Computed values

Crystal & Space group & Theory & Result \\
\hline
ordered ZnSiAs0.5P1.5 & No. 5 & r2SCAN+rVV10 & E_form -0.36 eV per atom \\
Ba6Rh2Ag & No. 162 & r2SCAN meta-GGA & volume 44.8 A^3/atom \\